Simulation summary

Compound, Symmetry, System, Theory, Remark, Result
monoclinic HfO2, "P21/c, #14", "(S_O–Sr_Hf) defect complex, charge +1, spin 1/2, on the O site with 3 Hf at a mean 2.08 Å, about C1 symmetry, nucleus: O with 1 S at 2.03 Å and 3 Hf at 2.15 to 2.21 Å, 2.03 Å from the atom with the most spin", DD-PBE0 on HSE06 geometries, this charge is never the stable one, isotropic part of the ¹⁷O hyperfine tensor -50.1 MHz; anisotropic ¹⁷O hyperfine coupling constant b (A∥ = a + 2b) -36.2 MHz; ¹⁷O CQ -4.53 MHz; Voronoi atomic spin population ρ 0.217 electrons
α-Al2O3, "R-3c, #167", "(Y_Al–Y_Al) defect complex, charge -1, spin 1/2, about C1 symmetry, nucleus: O with 3 Al at 1.79 to 1.97 Å and 1 Y at 2.11 Å, 3.25 Å from the atom with the most spin", HSE06, -, isotropic part of the ¹⁷O hyperfine tensor -66.4 MHz; anisotropic ¹⁷O hyperfine coupling constant b (A∥ = a + 2b) -7.85 MHz; Voronoi atomic spin population ρ 0.108 electrons; atomic s spin population ρs (PAW sphere) 0.007 electrons; PAW-sphere p spin population of the atom 0.032 electrons